Simulation summary

DD-PBE0 on HSE06 geometries predicts that Si-site Cr (CrSi) in 4H-SiC (4H polytype, charge -1, spin 3/2, on the quasi-cubic site of Si, about Cs symmetry, nucleus: C with 3 Si at 1.82 to 1.85 Å and 1 Cr at 2.03 Å, 2.03 Å from the atom with the most spin) has a carbon-13 contact hyperfine coupling of -9.89 MHz, an anisotropic ¹³C HFC A_aniso (A∥ = A_iso + 2A_aniso) of 1.44 MHz and a net unpaired spin inside the atomic Voronoi polyhedron of 0.013 electrons.